Simulation summary

## free-standing HfO2 slab (parent phase: tetragonal P42/nmc, orientation: (112), cation layers: 8), top and bottom surfaces each with 1 NH3 added per 36 Å², Miller indices of the 3.6 × 3.6 × 5.2 Å cell
one-shot HSE06 on r²SCAN+rVV10 orbitals and geometries results
remark: not checked against measurements; it may have no barrier to the lower form; only metastable
surface energy per unit area (mean of both faces, relative to the crystal and free NH3 at 0 K): 0.9 J/m2
excess energy over the bulk monoclinic (P21/c) polymorph and free NH3 molecules at 0 K: 407.0 meV per cation
adsorption energy per NH3 relative to the bare film (negative if favorable): -1.831 eV

## a free-standing (112) film of 10 cation layers cut from tetragonal (P42/nmc) ZrO2, indexed on a 3.6 × 3.6 × 5.2 Å cell, bare
r²SCAN on r²SCAN+rVV10 geometries results
remark: not checked against measurements
surface energy per unit area (mean of both faces): 1.7 J/m2
energy with respect to the bulk monoclinic (P21/c) phase: 461.9 meV per cation
relative energy of the parent bulk polymorph, referenced to bulk monoclinic P21/c: 79.8 meV per cation
absolute value of the vacuum-level discontinuity across the film: 0.00 eV